DFT results

With HISS, we obtain for Rh at an interstitial site in monoclinic HfO$_2$ (net spin 1 μB at charge +4 and 0 μB at charge +3) (remark: an unsure charge correction) a ΔQ (+4/+3) of 1.82 amu^½ Å and a max. atomic displacement, +4/+3 of 0.07 Å.